Q: What does DFT-PBEsol give for the barium silver antimonide Ba2AgSb (Fm-3m) (remark: without LO-TO splitting)?
A: The top optical phonon is 97 cm-1.